DFT results

## InGaZnO4 with an amorphous structure, In atom (neighbours O at 2.09, 2.12, 2.19, 2.20 and 2.20 Å; nearest metal Ga at 2.92 Å; 6.23 Å from the defect) at an O vacancy holding one H (charge 0; as H on metal; the missing O was bonded to 1 In, 1 Ga and 1 Zn; nearest metals Ga at 1.8 Å, Zn at 2.1 Å, In at 2.5 Å, Zn at 2.7 Å and Zn at 3.2 Å)
DFT (r2SCAN) results
remark: not checked against measurements; a learned potential made the glass; it may ionize in a larger cell; this method's Ga and In couplings were 30 to 70% too small in two measured radicals; the isotropic part lacks core polarization; this form is never the stable one in HSE06
¹¹⁵In isotropic hyperfine coupling constant: 109 MHz
¹¹⁵In hyperfine coupling tensor principal component (smallest in magnitude): 108 MHz
intermediate-magnitude principal value of the ¹¹⁵In hyperfine tensor: 109 MHz
principal value of A(¹¹⁵In) with the largest magnitude: 109 MHz